When Pb6SeTe5 [Pmmm] is calculated with r²SCAN, the cell parameter a is 4.576 Å, the lattice parameter b is 6.485 Å and the unit-cell parameter c is 13.74 Å.

We ran GGA-PBEsol on Sr substituting for Nb in D022 NbPd3 [I4/mmm] (1 in 9) and found that its near-Fermi-level density of states (DOS, window half-width ≈ 0.4 eV) is 0.491 states/eV per atom.